Calculated properties

According to r2SCAN, Ba4SbI2Cl3 [Cm] has an I–neighbour distance averaged over the 3 closest atoms of 3.533 Å and a Cl–neighbour distance averaged over the 3 closest atoms of 3.165 Å.

At the r2SCAN+rVV10 level, monoclinic MnCd$_{2}$I$_{5}$Cl [Cm, monoclinic] shows an I–neighbour distance averaged over the 3 closest atoms of 2.954 Å and a Cl–neighbour distance averaged over the 3 closest atoms of 2.678 Å.